r2SCAN meta-GGA predicts that H interstitial near the amorphous HfO2/amorphous InGaZn4O7 interface (0.7 Å deep in the amorphous HfO2 measured from interface #2, number of bonds: 1 to O for charge +1 e, 1 to In and 1 to Zn for charge -1 e) (remark: one site in one model; shallow levels aren't counted) has an only stable charge state within the gap of amorphous InGaZn4O7 of 1 e.
r2SCAN meta-GGA predicts that O vacancy with 2 added F atoms near the amorphous Al2O3/amorphous InGaZn4O7 interface (1.9 Å from interface 1 on the amorphous Al2O3 side) (remark: one site in one model; shallow levels aren't counted) has an only stable charge state within the gap of amorphous InGaZn4O7 of 0.00 e.